HSE run on Ru5Rh [Cm], (010) surface, 6.7 Å film (remark: doubtful: it includes the strain energy of another functional's geometry) finished: surface energy σ = 3.6 J m-2
LDA run on SrS2 [C2/c], (010) surface, 11.2 Å film (remark: doubtful: it includes the strain energy of another functional's geometry) finished: surface energy σ = 0.9 J m-2
rMS-RPBEl run on tetragonal TaPt₂ [No. 139], (110) face, 11.9 Å film (remark: doubtful: it includes the strain energy of another functional's geometry) finished: surface energy σ = 1.9 J m-2
HSE run on trigonal RaCa₂As₂ [No. 164], (11-20) face, 12.2 Å film finished: surface energy σ = 0.7 J m-2